Computed values

Formula, Symmetry, System, Functional, Remark, Result
Bi2Si3O9, "P63/m, No. 176", "Re atom occupying a Si lattice site, substituted fraction x = 1/6", r²SCAN+rVV10, -, total spin moment ms of the cell 1 μ_B; maximum atom-resolved spin moment 0.490 μ_B
ferroelectric LiNbO3, R3c, "La substituting for Nb, 1 in 8", r²SCAN, -, total spin moment ms of the cell 2 μ_B; maximum atom-resolved spin moment 0.573 μ_B
Sn3Br2I4, "P-3m1, No. 164", "Se atom occupying a Br lattice site, with 25% selenium", BEEF-vdW, doubtful, total spin moment ms of the cell 0.440 μ_B; maximum atom-resolved spin moment 0.166 μ_B
MgY2S4, "Cmc21, No. 36", "neutral vacant Y site (6-fold site), 28 atoms/cell", GGA-PBEsol, "doubtful: the moment doesn't fit the electron count, so bands are partly filled on this k-mesh", total spin moment ms of the cell 0.714 μ_B; maximum atom-resolved spin moment 0.352 μ_B
Al6BP7, "R3m, No. 160", "neutral vacant Al site (site 5 of 6), 56 atoms/cell", r²SCAN+rVV10, "doubtful: the moment doesn't fit the electron count, so bands are partly filled on this k-mesh", total spin moment ms of the cell 1.221 μ_B; maximum atom-resolved spin moment 0.385 μ_B
BaUSi2O8, Cmcm, "neutral H interstitial, 24-atom cell", GGA-PBEsol, -, total spin moment ms of the cell 1 μ_B
Ti2VO5, "C2/c, No. 15", "Hf atom occupying a Ti lattice site, substituted fraction x = 1/8", r²SCAN+rVV10, -, total spin moment ms of the cell 12 μ_B; maximum atom-resolved spin moment 2.012 μ_B
Y2CI2, P-3m1, "neutral Y vacancy, 45-atom cell", PBEsol+SOC, "doubtful: the moment doesn't fit the electron count, so bands are partly filled on this k-mesh", total spin moment ms of the cell 2.146 μ_B; maximum atom-resolved spin moment 0.253 μ_B; highest atom-resolved orbital moment mL in absolute value 0.007 μ_B
ZrP2O6F2, -, "neutral vacant F site in a sheet, 33 atoms/cell", TASK, -, total spin moment ms of the cell 1 μ_B; maximum atom-resolved spin moment 0.308 μ_B
SnSi7C8, "C2, No. 5", "neutral vacant C site (site 3 of 4), 48 atoms/cell", GGA-PBEsol, doubtful: the cell isn't fully relaxed, total spin moment ms of the cell 1.964 μ_B; maximum atom-resolved spin moment 0.125 μ_B
In4AlP2As3, P1, "neutral In vacancy (site 2 of 4), 30-atom cell", PBEsol+SOC, "doubtful: the moment doesn't fit the electron count, so bands are partly filled on this k-mesh", total spin moment ms of the cell 0.686 μ_B; maximum atom-resolved spin moment 0.202 μ_B; highest atom-resolved orbital moment mL in absolute value 0.002 μ_B
wurtzite magnesium selenide, -, "Bi atom occupying a Mg lattice site, substituted fraction x = 1/24", GGA-PBEsol, -, total spin moment ms of the cell 1 μ_B; maximum atom-resolved spin moment 0.326 μ_B